First-principles data

* C$_{7}$H$_{6}$CuN$_{5}$ [P2$_{1}$]: r2SCAN+rVV10 monolayer thickness excluding van der Waals radii 8.22 Å, interlayer spacing in the crystal 7.18 Å, closest interlayer contact distance 2.31 Å